Computed values

* Ge2Nb2N5 (P63/mmc): r²SCAN energy of formation -0.7 eV per atom
* GeSbTe (P3m1): HSEsol theoretical least direct gap 0.55 eV, density 6.44 g/cm³, energy above competing phases 33 meV/atom
* PtO$_2$ (platinum dioxide) (Pnma): r²SCAN energy of formation -0.6 eV per atom [experiment: PtO2 (phase not stated): formation enthalpy = -134 kJ/mol (298 K)]
* Ta10Sb5As2Te (Pm): r²SCAN+rVV10 density 12.34 g/cm³, energy above competing phases 17 meV/atom, cohesive energy 6.21 eV/atom, states at Fermi level 0.36 per eV per atom